Simulation summary

Compound & Symmetry & Functional & Result \\
\hline
CaIn2Ga2 & I4/mmm & r2SCAN & quadrupole coupling size (In) 156 MHz; highest NQR line (In) 26.0 MHz; field gradient Vzz (Ga) -2.93 ×10²¹ V/m²; field gradient's asymmetry (Ga) 0.00; quadrupole coupling size (Ga) 12.1 MHz; highest NQR line (Ga) 6.05 MHz \\
Sc$_4$CuAl & Cm, no. 8 & r2SCAN & quadrupole coupling size (Al) 9.50 MHz; highest NQR line (Al) 2.63 MHz \\
Sc$_4$ZrRu & P4/mmm, no. 123 & r2SCAN & quadrupole coupling size (Ru) 56.5 MHz; highest NQR line (Ru) 16.9 MHz \\
NbNiPt$_{14}$ & P4/mmm, no. 123 & r2SCAN & quadrupole coupling size (Ni) 33.4 MHz; highest NQR line (Ni) 16.7 MHz \\